First-principles data

When the (10-10) surface of MoTc2C2 in P63/mmc is calculated with DFT-r2SCAN, the surface energy is 3.27 J/m².
When the (311) orthorhombic AgGe$_{2}$P$_{3}$ surface in Cmc2$_{1}$ is calculated with r2SCAN+rVV10 (remark: may be polar), the surface energy is 0.72 J/m².